Calculated properties

A neutral O vacancy in Ca3BiMn4O12 in Pm was studied in r2SCAN with the RPA's correction, where its O vacancy formation energy with RPA correction equals 2.53 eV.